Within DFT-r2SCAN, Hf2FePdSb2 [I-42d] is found to have a k²_max (thickness-shear mode) of 1.2 %, a maximum e31,f of a clamped film of 0.62 C m⁻² and an energy-harvesting figure of merit FOM_max of 1.6 GPa.
Within DFT-r2SCAN, Ba2TaN3 [C2/c] (at 300 K) is found to have a median free path of the heat carriers of 18 nm, a median vg of heat-carrying phonons of 2.0 km s⁻¹ and a median phonon lifetime (heat-carrying modes) of 9.1 ps.